DFT results

| compound | case | functional | remark | E_ads of the molecule (negative = bound) [eV] |
|---|---|---|---|---|
| bare TiN(100) | MoCl5 adsorbed on a full inhibitor layer of phenol (bound by phenol → C6H5O* + ½ H2; 5.6 per nm²), less one molecule per cell,, 1.78 nm² cell | r²SCAN+rVV10 | not checked against measurements; its electronic state is in doubt; the adsorbed precursor has a lower state, perhaps behind a barrier; the adsorbed precursor is ionized, so this holds only at about one per cell | -1.80 |